{"formula": "InAsO₄", "sg": "I4₁/amd", "xc": "DFT-r2SCAN", "valence-band hole effective mass within the ab plane [m₀]": 3.5, "effective hole mass along the crystallographic c axis [m₀]": 7.9}
{"formula": "KB₅O₇(OH)₂·H₂O", "sg": "P2₁/c", "xc": "r2SCAN+rVV10", "mh* at 15° from [101̄] [m₀]": 14, "effective mass of holes in the b direction [m₀]": 14, "hole effective mass at 22° from the normal to the bc plane [m₀]": 35}
{"formula": "K₂LiAgCl₄", "sg": "Imma", "xc": "r2SCAN+rVV10", "effective mass of holes in the b direction [m₀]": 2.0, "hole effective mass along [100] [m₀]": 4.7, "effective hole mass along the crystallographic c axis [m₀]": 16}
{"formula": "LiHoSe₂", "sg": "R3̄m", "xc": "DFT-r2SCAN", "valence-band hole effective mass within the ab plane [m₀]": 1.8, "effective hole mass along the crystallographic c axis [m₀]": 0.36}
{"formula": "TiP₂O₇", "sg": "P2₁/c", "xc": "DFT-r2SCAN", "hole effective mass along [100] [m₀]": 2.3, "effective mass of holes in the b direction [m₀]": 2.3, "out-of-plane hole effective mass (⊥ ab) [m₀]": 14}
{"formula": "In₂SiS₃", "sg": "P1̄", "xc": "r2SCAN+rVV10", "mh* at 21° from [11̄1̄] [m₀]": 0.46, "mh* at 12° from [111̄] [m₀]": 0.68, "mh* at 24° from [111] [m₀]": 2.5}
{"formula": "Ca₄AsTe₂Cl", "sg": "P2/m", "xc": "r2SCAN+rVV10", "effective mass of holes in the b direction [m₀]": 0.44, "mh* at 5° from [101] [m₀]": 0.48, "mh* at 5° from [101̄] [m₀]": 1.3}
{"formula": "C10H22Cl6Ga2Se2", "sg": "P-1", "xc": "r2SCAN+rVV10", "hole effective mass mh* at 6° from [010] [m₀]": 1.7, "hole effective mass at 7° from the normal to the bc plane [m₀]": 6.0, "hole effective mass at 2° from the normal to the ab plane [m₀]": 29}
{"formula": "Rb₂N₂Cl", "sg": "C2/m", "xc": "r2SCAN+rVV10", "hole eff. mass (2° from a) [m₀]": 1.3, "effective mass of holes in the b direction [m₀]": 2.0, "hole effective mass at 2° from the normal to the ab plane [m₀]": 12}
{"formula": "BiP₅O₁₄", "sg": "Pnma", "xc": "DFT-r2SCAN", "hole effective mass along [100] [m₀]": 6.9, "effective mass of holes in the b direction [m₀]": 15, "effective hole mass along the crystallographic c axis [m₀]": 22}
{"formula": "Na5GaGe2", "sg": "P21/m", "xc": "DFT-r2SCAN", "effective mass of holes in the b direction [m₀]": 0.78, "hole effective mass at 5° from the normal to the ab plane [m₀]": 0.88, "hole eff. mass (5° from a) [m₀]": 2.1}
{"formula": "SrIrF6", "sg": "C2/m", "xc": "DFT-r2SCAN", "effective mass of holes in the [101̄] direction [m₀]": 8.9, "hole mass mh (⊥ to that direction) [m₀]": 18}
{"formula": "CaGeN2", "sg": "Pna21", "xc": "DFT-r2SCAN", "effective hole mass along the crystallographic c axis [m₀]": 1.8, "effective mass of holes in the b direction [m₀]": 5.0, "hole effective mass along [100] [m₀]": 8.3}
{"formula": "LaBr₃", "sg": "Cmcm", "xc": "r2SCAN+rVV10", "effective hole mass along the crystallographic c axis [m₀]": 0.42, "hole effective mass along [100] [m₀]": 1.7, "effective mass of holes in the b direction [m₀]": 2.8}
{"formula": "C8H12NNaO10", "sg": "P-1", "xc": "r2SCAN+rVV10", "hole eff. mass (3° from a) [m₀]": 7.0}
{"formula": "Na₃In₂GaO₆", "sg": "C2/m", "xc": "DFT-r2SCAN", "effective mass of holes in the b direction [m₀]": 2.3, "hole effective mass along [100] [m₀]": 2.4, "out-of-plane hole effective mass (⊥ ab) [m₀]": 21}